Simulation summary

At the r²SCAN level, the complex formed by substitutional Sb and a F interstitial defect in diamond-cubic germanium in Fd3̄m, #227 (at the measured lattice, charge 0, atom: Ge with 3 Ge at 2.43 to 2.46 Å, 1 Sb at 2.62 Å and 1 F at 2.92 Å, 2.6 Å from the defect) shows a ground-state partial charge on germanium from Bader analysis of 0.03 e and a Bader charge difference Δq of Ge (defective minus pristine crystal) of 0.03 e.